1. NaSnF2Br [No. 11]: DFT-PBEsol (remark: without LO-TO splitting) highest phonon wavenumber at q = 0 (without LO–TO splitting) 398 1/cm
2. LaSe2 (lanthanum selenide) [No. 12], As-for-Se substitution (As(Se)) (next to 4 La and 1 Se), site fraction 1/16: DFT-PBEsol (remark: doubtful: the moment doesn't fit the electron count, so bands are partly filled on this k-mesh) net magnetic moment of the simulation cell (spin only) 0.561 Bohr magnetons, largest single-site spin moment (m_max) 0.139 Bohr magnetons
3. SbPS4 [No. 20]: TASK electron effective mass m* 0.71 m_e
4. (010)-oriented intermetallic CaRhZn surface [No. 62], 6.6 Å thick film: r2SCAN+SOC (remark: doubtful: it includes the strain energy of another functional's geometry) surface energy γ 1.09 J/m²
5. W2SnS4Se2, neutral vacancy on the W sublattice (V(W)) (next to 3 S and 3 Se) in a sheet, pure-element reservoirs, 27-atom supercell: LAK (remark: doubtful: it includes the strain energy of another functional's geometry) formation enthalpy 4.47 eV
6. intermetallic Ni2Sn3 [No. 194], neutral vacancy on the Ni sublattice (V(Ni)), simulation box of 30 atoms: r2SCAN+SOC density of electronic states g(E) within roughly 0.4 eV on either side of the Fermi level 0.348 states/eV per atom
7. intermetallic TaRh2 [No. 12]: hybrid DFT (HSE06) calculated band gap Eg 0.00 eV
8. (100)-oriented intermetallic Hf6MoAl surface [No. 139], 4.5 Å thick film: DFT (r2SCAN) surface energy γ 1.79 J/m²
9. intermetallic Au3AgZn4 [No. 166]: optPBE-vdW density of electronic states g(E) within roughly 0.2 eV on either side of the Fermi level 0.241 states/eV per atom
10. intermetallic Sc8PdCu2 [No. 12], neutral vacancy on the Cu sublattice (V(Cu)), simulation box of 33 atoms: r2SCAN+D3(BJ)-ATM density of electronic states g(E) within roughly 0.4 eV on either side of the Fermi level 0.932 states/eV per atom
11. intermetallic RhCu2In [No. 119], neutral In on the Rh site (In(Rh)), simulation box of 32 atoms: vdW-DF3-opt1 density of electronic states g(E) within roughly 0.4 eV on either side of the Fermi level 0.383 states/eV per atom
12. intermetallic PtCu5Ni [No. 1]: EAM (force field) shear modulus (VRH average) 63.19 GPa, Young's modulus E in the Hill approximation 167.1 GPa, maximum zone-centre vibrational frequency of the computational cell 272.9 1/cm, excess enthalpy over a mechanical mixture of R-3 PtNi6 and R-3 PtCu6 5.453 meV atom⁻¹, Poisson's ratio from the Hill-averaged bulk and shear moduli 0.322, aggregate compressional wave velocity VP 4.535 km s⁻¹
13. (100)-oriented intermetallic TiTaMo4 surface [No. 65], 6.7 Å thick film: DFT (r2SCAN) E_vac − EF 4.61 eV
14. 1T-VSe2 [P-3m1], Ge substituting for Se, 1 in 18: PET-OMat-S (machine-learned potential) (remark: doubtful: it includes the strain energy of another functional's geometry) substitutional energy 1.87 eV
15. Y6ScAlN8 [P2/m], neutral Y vacancy (site 3 of 4), 32-atom cell: SOGGA calculated maximum bandgap in the neighbourhood of the Fermi energy 0.611 eV, calculated HOMO-LUMO energy gap ΔEHL 0.000 eV
16. intermetallic ScIr2In [No. 123], neutral vacancy on the In sublattice (V(In)), simulation box of 32 atoms: DFT (r2SCAN) mean radial shift ⟨Δr⟩ of the defect's first neighbours (negative if inward) -0.051 Å, maximum change in position of a host atom 0.137 Å
17. Sc7BiTe2Se2 [No. 1], two solute atoms near each other: DFT (LDA) (remark: doubtful: it includes the strain energy of another functional's geometry) energy of the pair relative to the two isolated defects -0.700 eV
18. La2Pd4AgSi3 (lanthanum palladium silver silicide) [No. 115], Li-for-Pd substitution (Li(Pd)) (site 2 of 3), site fraction 1/16: DFT-PBEsol substitutional energy 1.17 eV
19. Mn2HfWO8 (manganese hafnium tungsten oxide) [No. 65], N-for-O substitution (N(O)) (next to 2 Mn and 1 W), site fraction 1/16: DFT-PBEsol (remark: not the ground state) lattice parameter a 6.508 Å, b-axis lattice constant 6.606 Å, unit cell dimension c 6.013 Å, average distance from the dopant site to its 3 nearest neighbors 1.899 Å, relative change in volume per atom -4.351 %
20. GaAl5P4As2 [No. 156], neutral Ga on the P site (Ga(P)) (site 1 of 4), simulation box of 36 atoms: DFT-PBEsol (remark: doubtful: the moment doesn't fit the electron count, so bands are partly filled on this k-mesh) net magnetic moment of the simulation cell (spin only) 1.75 Bohr magnetons, largest single-site spin moment (m_max) 0.278 Bohr magnetons
21. Cs2CuAuBr6 [I4/mmm], (100) surface, 3.8 Å film: hybrid DFT (HSE06) surface energy γ 0.09 J/m²
22. Sn3Ge2SiN8 [No. 160], C-for-N substitution (C(N)) (site 1 of 4), site fraction 1/32: DFT-PBEsol net magnetic moment of the simulation cell (spin only) 1 Bohr magnetons, largest single-site spin moment (m_max) 0.255 Bohr magnetons
23. (001)-oriented BaSiSe3 surface [No. 12], 10.7 Å thick film: DFT (r2SCAN) calculated band gap Eg 2.75 eV
24. (100)-oriented intermetallic LaSc2Al2 surface [No. 127], 8.5 Å thick film: hybrid DFT (HSE06) density of electronic states g(E) within roughly 0.2 eV on either side of the Fermi level 0.765 states/eV per atom